First-principles data

rev-vdW-DF2 gives adsorbed SiH4 on bare Mo(110) (molecularly adsorbed at 0.89 per nm²) (remark: partly dissociated, with a bond stretched by over 18%; at best metastable, as a reacted form is lower in r2SCAN+rVV10) a shortest Si_ads–Mo_surf bond distance of 2.52 angstrom. rev-vdW-DF2 gives the reaction Ir(hfac)* + O* → Ir(CF3C(O)CC(CF3)O)* + OH* on Ir(111) (hfac: hexafluoroacetylacetonate) (remark: this method puts whole depositions too far uphill) a reaction energy E_rxn, non-interacting separate adsorbates of 0.25 eV. r²SCAN + Boltzmann transport predicts that B2 AlRh (remark: this method missed its lab check) has a resistivity due to electron-phonon scattering at 295 K of 4.09 μΩ-cm, a resistivity due to electron-phonon scattering at 373 K of 5.40 μΩ-cm and a resistivity due to electron-phonon scattering at 673 K of 10.2 μΩ-cm. r²SCAN+rVV10//rev-vdW-DF2 predicts that the reaction cyclo[CH(SiH2)CHCHCHCH]* → (Cp)* + SiH2* on Si-terminated CoSi2(111) (remark: the same calculation in rev-vdW-DF2 missed its lab check) has a forward barrier Ea,fwd, referenced to the adsorbed reactant of 0.26 eV.